First-principles data

DFT (r2SCAN) run on MgB9N in R-3m, interstitial Cu finished: binding energy of one added Cu atom = -4.41 eV, volume that one added Cu atom takes up = 8.5 Å³, change of the cell's net moment with one Cu atom added = 0.00 μB
RPBE run on NdZnGe in P63/mmc, (10-14) surface (remark: on (10−14), C next to Zn, O to Nd) finished: barrier to splitting adsorbed CO2 in RPBE = 0.61 eV
DFT (r2SCAN) run on NiAs-type PtSn finished: density = 12.82 g/cm³, energy above competing phases = -84 meV/atom, states at Fermi level = 0.34 per eV per atom [lab value: density 13.18 g/cm³ (niggliite, nickeline group)]
r²SCAN+rVV10 run on Tm4Zr3O12 in P-1 (remark: 4f moments left out) finished: magnetic moment = 0.00 μB/atom
DFT (r2SCAN) run on Mg3Rh3In in R-3m finished: bulk modulus = 114 GPa
DFT (r2SCAN) run on Sc2CuSi2 in P4/mbm finished: bulk modulus = 109 GPa
the study of adsorption in HSE06+D4 (starting from r²SCAN's structures) run on La3Ni4P4 in Immm, (017) surface finished: adsorption energy of COOH by HSE06+D4 = -2.77 eV, adsorption energy of COOH less that of HCOO by HSE06+D4 = 0.57 eV, adsorption energy of HCOO by HSE06+D4 = -3.34 eV
RPBE run on PdAg2S(310) in Cmcm (remark: perhaps lowered by a distortion) finished: surface energy = 0.36 J/m2
DFT (r2SCAN) run on BaZnGa3 in I4mm finished: shear modulus = 32 GPa, Young's modulus = 80 GPa
DFT (r2SCAN) run on TiAg3 in P4/nmm finished: formation energy = -0.03 eV/atom
DFT (r2SCAN) run on Be32Se31I in P-43m finished: formation energy = -0.88 eV/atom
DFT (r2SCAN) run on TaFe3Ni12 in P4/mmm (remark: the magnetic order is undecided) finished: largest atomic moment = 3.27 μB, magnetisation = 0.00 T, size of the spin polarisation at Fermi level = 0.00 %, lead of parallel spins over the best other order = -1 meV per magnetic atom